aqueous half-reaction [MoOF(OH)3]⁻ + H2O + H⁺ + e⁻ ⇌ [MoF(OH)4(H2O)]⁻; r²SCAN-D4/SMD//B3LYP-D4 with no outer waters (remark: the same calculation in ωB97M-V/SMD missed its lab check; the method's mean absolute error on like measurements is 0.26 V); standard reduction potential vs. SHE: -1.02 V
the aqueous half-reaction [Pd(OH)2(H2O)4]²⁺ + 2 e⁻ ⇌ [Pd(OH)2(H2O)2] + 2 H2O; PBE0-D3(BJ)/SMD//B3LYP-D4 with 12 explicit outer waters (remark: the method's mean absolute error on like measurements is 0.19 V; a structure keeps a stray imaginary mode); standard reduction potential vs. SHE: 1.48 V
aqueous half-reaction [MoF5(OH)]⁻ + e⁻ ⇌ [MoF5(OH)]²⁻; PBE0-D3(BJ)/SMD//B3LYP-D4 with no outer waters and a literature proton hydration energy (remark: the same calculation in ωB97M-V/SMD missed its lab check; the method's mean absolute error on like measurements is 0.38 V); standard reduction potential vs. SHE: 0.05 V
aqueous-phase redox equilibrium [Sb(OH)₆]⁻ + 2 e⁻ + 2 H⁺ ⇌ [Sb(OH)₄]⁻ + 2 H₂O; ωB97M-V/SMD//B3LYP-D4 with 12 explicit outer waters plus a DLPNO-CCSD(T) correction found without them (remark: the method's mean absolute error on like measurements is 0.09 V); standard reduction potential vs. SHE: 0.25 V
aqueous half-reaction [Co(NH3)6]³⁺ + e⁻ ⇌ [Co(NH3)6]²⁺; ωB97M-V/SMD//B3LYP-D4 with 12 explicit outer waters (remark: the method's mean absolute error on like measurements is 0.19 V; a structure keeps a stray imaginary mode); standard reduction potential vs. SHE: 0.20 V
electrode reaction [MnCl₂(H₂O)₄]⁺ + e⁻ = [MnCl₂(H₂O)₄] in aqueous solution; ωB97M-V/C-PCM//B3LYP-D4 with no outer waters and a literature proton hydration energy (remark: the same calculation in ωB97M-V/SMD missed its lab check); standard reduction potential vs. SHE: 2.00 V
the aqueous half-reaction [Ce(NH3)(H2O)8]⁴⁺ + e⁻ ⇌ [Ce(NH3)(H2O)8]³⁺; ωB97M-V/SMD//B3LYP-D4 with no outer waters and a literature proton hydration energy (remark: this method missed its lab check; the method's mean absolute error on like measurements is 0.49 V); standard reduction potential vs. SHE: 2.76 V
the aqueous half-reaction [MoO2Cl(OH)(H2O)2] + H⁺ + e⁻ ⇌ [MoOCl(OH)2(H2O)2]; PBE0-D3(BJ)/SMD//B3LYP-D4 with no outer waters (remark: the same calculation in ωB97M-V/SMD missed its lab check; the method's mean absolute error on like measurements is 0.38 V); standard reduction potential vs. SHE: 0.30 V
the aqueous half-reaction [RuF4(H2O)2] + e⁻ ⇌ [RuF4(H2O)2]⁻; PBE0-D3(BJ)/SMD//B3LYP-D4 with 12 explicit outer waters (remark: the method's mean absolute error on like measurements is 0.19 V); standard reduction potential vs. SHE: 0.79 V
aqueous half-reaction [Cu(C3H5NO2S)(H2O)3] + e⁻ ⇌ [Cu(C3H5NO2S)(H2O)]⁻ + 2 H2O, ligand, in any protonation state: L-cysteinate; PBE0-D3(BJ)/SMD//B3LYP-D4 with no outer waters and a literature proton hydration energy (remark: the same calculation in ωB97M-V/SMD missed its lab check; the method's mean absolute error on like measurements is 0.38 V); standard reduction potential vs. SHE: -0.13 V
aqueous half-reaction [Fe(C6H5O7)(H2O)3] + e⁻ ⇌ [Fe(C6H5O7)(H2O)3]⁻, ligand, in any protonation state: citrate; ωB97M-V/C-PCM//B3LYP-D4 with no outer waters and a literature proton hydration energy (remark: the same calculation in ωB97M-V/SMD missed its lab check); standard reduction potential vs. SHE: 0.71 V
aqueous half-reaction [Ir(NH3)5(H2O)]⁴⁺ + e⁻ ⇌ [Ir(NH3)5(H2O)]³⁺; PBE0-D3(BJ)/SMD//B3LYP-D4 with no outer waters and a literature proton hydration energy (remark: the same calculation in ωB97M-V/SMD missed its lab check; the method's mean absolute error on like measurements is 0.38 V); standard reduction potential vs. SHE: 2.79 V
the aqueous half-reaction [Cu(C5H7O2)(H2O)4]⁺ + e⁻ ⇌ [Cu(C5H7O2)(H2O)] + 3 H2O, ligand, in any protonation state: acetylacetonate; PBE0-D3(BJ)/SMD//B3LYP-D4 with no outer waters and a literature proton hydration energy (remark: the same calculation in ωB97M-V/SMD missed its lab check; the method's mean absolute error on like measurements is 0.38 V); standard reduction potential vs. SHE: 0.01 V
aqueous half-reaction [SnCl(OH)3(H2O)2] + 2 H⁺ + 2 e⁻ ⇌ [SnCl(OH)(H2O)2] + 2 H2O; DLPNO-CCSD(T)/CBS//B3LYP-D4 plus ωB97M-V/SMD solvation with no outer waters (remark: the same calculation in ωB97M-V/SMD missed its lab check; the method's mean absolute error on like measurements is 0.29 V); standard reduction potential vs. SHE: 0.29 V
aqueous half-reaction [WO2(OH)2(H2O)2] + e⁻ ⇌ [WO(OH)4(H2O)]⁻; r²SCAN-D4/SMD//B3LYP-D4 with 12 explicit outer waters (remark: the method's mean absolute error on like measurements is 0.30 V); standard reduction potential vs. SHE: -1.03 V
aqueous half-reaction [Ni(OH)3(H2O)3] + H⁺ + e⁻ ⇌ [Ni(OH)2(H2O)4]; r²SCAN-D4/SMD//B3LYP-D4 with no outer waters (remark: the same calculation in ωB97M-V/SMD missed its lab check; the method's mean absolute error on like measurements is 0.26 V); standard reduction potential vs. SHE: 1.04 V
aqueous half-reaction [RuF5(H2O)]⁻ + e⁻ ⇌ [RuF5(H2O)]²⁻; LC-ωPBE-D3(BJ)/SMD//B3LYP-D4 with no outer waters and a literature proton hydration energy (remark: the same calculation in ωB97M-V/SMD missed its lab check; the method's mean absolute error on like measurements is 0.44 V); standard reduction potential vs. SHE: 0.10 V
aqueous half-reaction [CrO2F2(OH)]⁻ + H2O + 3 H⁺ + 3 e⁻ ⇌ [CrF2(OH)2(H2O)2]⁻; ωB97M-V/SMD//B3LYP-D4 with 12 explicit outer waters (remark: the method's mean absolute error on like measurements is 0.19 V); standard reduction potential vs. SHE: 1.88 V
aqueous half-reaction [MoF(OH)3(H2O)2] + e⁻ ⇌ [MoF(OH)3(H2O)2]⁻; PBE0-D3(BJ)/SMD//B3LYP-D4 with no outer waters and a literature proton hydration energy (remark: the same calculation in ωB97M-V/SMD missed its lab check; the method's mean absolute error on like measurements is 0.38 V); standard reduction potential vs. SHE: -1.12 V
aqueous-phase redox equilibrium [SnCl₂(OH)₃(H₂O)]⁻ + 2 e⁻ + 2 H⁺ ⇌ [SnCl₂(OH)]⁻ + 3 H₂O; ωB97M-V/C-PCM//B3LYP-D4 with no outer waters (remark: the same calculation in ωB97M-V/SMD missed its lab check); standard reduction potential vs. SHE: 0.40 V
the aqueous half-reaction [Cu(C2H3N3)(H2O)5]²⁺ + e⁻ ⇌ [Cu(C2H3N3)(H2O)2]⁺ + 3 H2O, ligand, in any protonation state: 1,2,4-triazole; r²SCAN-D4/SMD//B3LYP-D4 with 12 explicit outer waters (remark: the method's mean absolute error on like measurements is 0.30 V; a structure keeps a stray imaginary mode); standard reduction potential vs. SHE: 0.19 V
[RuF(OH)₂(H₂O)₃]⁺ + H⁺ + e⁻ = [RuF(OH)(H₂O)₄]⁺ (aqueous); ωB97M-V/SMD//B3LYP-D4 with 12 explicit outer waters (remark: the method's mean absolute error on like measurements is 0.19 V); standard reduction potential vs. SHE: 1.23 V
aqueous half-reaction [Cu(NH2OH)2(H2O)4]²⁺ + e⁻ ⇌ [Cu(NH2OH)2(H2O)]⁺ + 3 H2O, ligand, in any protonation state: hydroxylamine; r²SCAN-D4/SMD//B3LYP-D4 with no outer waters and a literature proton hydration energy (remark: the same calculation in ωB97M-V/SMD missed its lab check; the method's mean absolute error on like measurements is 0.26 V); standard reduction potential vs. SHE: 0.32 V
the aqueous half-reaction [VO2Cl(OH)]⁻ + H2O + H⁺ + e⁻ ⇌ [VOCl(OH)2(H2O)]⁻; LC-ωPBE-D3(BJ)/SMD//B3LYP-D4 with no outer waters (remark: the same calculation in ωB97M-V/SMD missed its lab check; the method's mean absolute error on like measurements is 0.44 V); standard reduction potential vs. SHE: 0.53 V
aqueous half-reaction [AsO2(OH)2]⁻ + 2 H⁺ + 2 e⁻ ⇌ [AsO(OH)2]⁻ + H2O; DLPNO-CCSD(T)/CBS//B3LYP-D4 plus ωB97M-V/SMD solvation with no outer waters (remark: the same calculation in ωB97M-V/SMD missed its lab check; the method's mean absolute error on like measurements is 0.29 V); standard reduction potential vs. SHE: 0.37 V
aqueous half-reaction [Fe(C2H3N3)(H2O)5]³⁺ + e⁻ ⇌ [Fe(C2H3N3)(H2O)5]²⁺, ligand, in any protonation state: 1,2,4-triazole; LC-ωPBE-D3(BJ)/SMD//B3LYP-D4 with no outer waters and a literature proton hydration energy (remark: the same calculation in ωB97M-V/SMD missed its lab check; the method's mean absolute error on like measurements is 0.44 V); standard reduction potential vs. SHE: 1.94 V
aqueous half-reaction [Cu(C3H6NO2)(H2O)3]⁺ + e⁻ ⇌ [Cu(C3H6NO2)(H2O)] + 2 H2O, ligand, in any protonation state: L-alaninate; PBE0-D3(BJ)/SMD//B3LYP-D4 with 12 explicit outer waters (remark: the method's mean absolute error on like measurements is 0.19 V); standard reduction potential vs. SHE: 0.12 V
the aqueous half-reaction [NiCl3(H2O)3] + e⁻ ⇌ [NiCl3(H2O)3]⁻; ωB97M-V/C-PCM//B3LYP-D4 with no outer waters and a literature proton hydration energy (remark: the same calculation in ωB97M-V/SMD missed its lab check; spin-contaminated); standard reduction potential vs. SHE: 2.52 V
aqueous half-reaction [Au(C2O4)(OH)(H2O)] + 2 e⁻ ⇌ [Au(C2O4)(OH)]²⁻ + H2O, ligand, in any protonation state: oxalate; r²SCAN-D4/SMD//B3LYP-D4 with 12 explicit outer waters (remark: the method's mean absolute error on like measurements is 0.30 V); standard reduction potential vs. SHE: 0.65 V
the aqueous half-reaction [MoOF4(H2O)] + H⁺ + e⁻ ⇌ [MoOF3(HF)(H2O)]; r²SCAN-D4/SMD//B3LYP-D4 with no outer waters (remark: the same calculation in ωB97M-V/SMD missed its lab check; the method's mean absolute error on like measurements is 0.26 V); standard reduction potential vs. SHE: -0.17 V
aqueous half-reaction [MnCl(H2O)5]²⁺ + e⁻ ⇌ [MnCl(H2O)5]⁺; r²SCAN-D4/SMD//B3LYP-D4 with 12 explicit outer waters (remark: the method's mean absolute error on like measurements is 0.30 V); standard reduction potential vs. SHE: 0.91 V
aqueous half-reaction [RuO2F(OH)(H2O)] + H2O + 2 H⁺ + 2 e⁻ ⇌ [RuF(OH)3(H2O)2]; PBE0-D3(BJ)/SMD//B3LYP-D4 with no outer waters (remark: the same calculation in ωB97M-V/SMD missed its lab check; the method's mean absolute error on like measurements is 0.38 V); standard reduction potential vs. SHE: 1.14 V